Simulation summary

Crystal  Case  Theory  Remark  Magnitude of the vacuum-level offset between the two faces [eV]
a free-standing (010) film of 6 cation layers cut from antipolar orthorhombic (Pbca) Hf0.5Zr0.5O2  indexed on a 10.0 × 5.2 × 5.1 Å cell, Hf and Zr in alternate planes, with 5 H2O taken up on each face per 51 Å² cell  LDA on r²SCAN+rVV10 geometries  not checked against measurements; some molecules are loosely bound and turn easily; sensitive to the arrangement of H  0.19
freestanding ZrO2 membrane with (101) faces and 5 cation layers, derived from the tetragonal P42/nmc polymorph  indexed on a 3.6 × 3.6 × 5.2 Å cell, with 1 H2O taken up on each face per 45 Å² cell  r²SCAN on r²SCAN+rVV10 geometries  not checked against measurements; sensitive to the arrangement of H  0.00
freestanding HfO2 membrane with (112) faces and 8 cation layers, derived from the tetragonal P42/nmc polymorph  indexed on a 3.6 × 3.6 × 5.2 Å cell, with 1 NH3 taken up on each face per 36 Å² cell  PBEsol on r²SCAN+rVV10 geometries  not checked against measurements; it may have no barrier to the lower form; sensitive to the arrangement of H; only metastable  0.02